Task: estimate the r2SCAN result for TaNb<sub>4</sub>Rh<sub>5</sub> (space group No. 123).
Answer: mean Bader charge (Ta) 1.10 e, mean Bader charge (Nb) 1.03 e and mean Bader charge (Rh) -1.04 e

Q: What does r2SCAN+rVV10 give for monoclinic Cr2K2Te6U (space group C2/m)?
A: The sizes of spin moments (with spin-orbit coupling, Cr) is 3.22 μB, the sizes of spin moments (with spin-orbit coupling, U) is 2.04 μB and the net spin moment (with spin-orbit coupling) is 7.94 μB per formula unit.

Task: estimate the r2SCAN+rVV10 shifted to the HSE06 gap result for CsPu<sub>2</sub>Cl<sub>7</sub> (space group No. 65).
Answer: onset of direct absorption at 1 per μm 3.61 eV, calculated onset above band gap 0.17 eV, onset of direct absorption at 10 per μm 5.59 eV, direct absorption at 589 nm 0.00 per μm and efficiency of an ideal solar cell 0.5 μm thick by direct absorption 0.6 %

Q: What does r2SCAN give for Ba<sub>2</sub>PdAg<sub>2</sub> (space group No. 12)?
A: The elastic constant (C44) is 14.5 GPa, the elastic constant (C55) is 16.5 GPa, the elastic constant (C66) is 13.8 GPa, the elastic constant (C15) is -3.2 GPa, the elastic constant (C25) is -4.1 GPa and the elastic constant (C35) is -4.3 GPa.

Q: What does r2SCAN+rVV10 give for Sr6P2ON (space group C2/m)?
A: The plasma frequency is 2.62 eV, the rms Fermi velocity is 5.00 ×10⁵ m/s, the resistivity times mean free path is 36.0 ×10⁻¹⁶ Ω m², the lowest plasma frequency is 2.50 eV, the highest plasma frequency is 2.73 eV and the resistivity times mean free path along best axis is 34.0 ×10⁻¹⁶ Ω m².

Task: estimate the r2SCAN result for the 119Sn Mössbauer spectrum of Ni<sub>6</sub>SnTe<sub>2</sub> (space group No. 107).
Answer: isomer shift against CaSnO3 or SnO2 (Sn) 1.30 mm/s, quadrupole splitting (Sn) 0.23 mm/s, field gradient Vzz (Sn) -2.81 ×10²¹ V/m² and field gradient's asymmetry (Sn) 0.00

Q: What does r2SCAN give for SrLa<sub>2</sub>Cu<sub>6</sub> (space group No. 191)?
A: The formation energy is -0.13 eV per atom.

Task: estimate the r2SCAN+U result for Co<sub>3</sub>TeO<sub>8</sub> (space group No. 186).
Answer: calculated least direct gap 0.71 eV and calculated band gap with spin-orbit coupling 0.61 eV